With HSE06 ΔSCF on r2SCAN+rVV10 geometries, we obtain for a C atom (bonded to H and 2 C) of intact adsorbed acetylacetone (enol) on fluorinated monoclinic HfO₂(-111) surface (18.3 F/nm²) (coverage 0.76 per nm²) (remark: not checked against measurements; the surface is metastable, as it has a lower form; a bond of the surface opens) a core-level C 1s binding-energy shift (relative to C bonded to H and 2 C in gaseous Hacac) of 1.89 eV.
Calculations on a C atom (bonded to 2 H, N and C; C-N 1.46 Å, C-C 1.51 Å; one of 2 alike) of intact adsorbed NEt3 on (2×2)-O/Ru(0001) (0.25 ML, hcp hollow) (coverage 0.99 per nm²) with r2SCAN ΔSCF on r2SCAN+rVV10 geometries (remark: not checked against measurements) yield a core-level C 1s binding-energy shift (relative to C bonded to 2 H, N and C in gaseous NEt3, after adding the adsorbate-free surface's work function) of -0.48 eV, an initial-state part of the C 1s shift (relative to C bonded to 2 H, N and C in gaseous NEt3, after adding the adsorbate-free surface's work function) of 1.37 eV and a final-state (screening) part of the C 1s shift (relative to C bonded to 2 H, N and C in gaseous NEt3, after adding the adsorbate-free surface's work function) of -1.85 eV.